First-principles data

compound & system & method & remark & result \\
\hline
unsupported 6-cation-layer (001) slab cleaved from ferroelectric o-HfO2 (Pca21) & polar axis c, 1×2 cell, with 2 × (OH⁻ added on the positive face and H⁺ added on the negative face), doped with 1 Al for Hf and 1 interstitial H per 52 Å² cell, dopants in the outermost cation layer at the polarization's negative face & one-shot HSE06 on r²SCAN+rVV10 orbitals and geometries & not checked against measurements & solution energy (taking up corundum and H2O and giving off monoclinic HfO2) -0.907 eV per Al \\
unsupported 6-cation-layer (001) slab cleaved from ferroelectric o-ZrO2 (Pca21) & polar axis c, 1×2 cell, with 2 × (OH⁻ added on the positive face and H⁺ added on the negative face), doped with 1 Al for Zr and 1 interstitial H per 53 Å² cell, dopants in the outermost cation layer at the polarization's negative face & r²SCAN on r²SCAN+rVV10 geometries & not checked against measurements & solution energy (taking up corundum and H2O and giving off monoclinic ZrO2) -0.774 eV per Al \\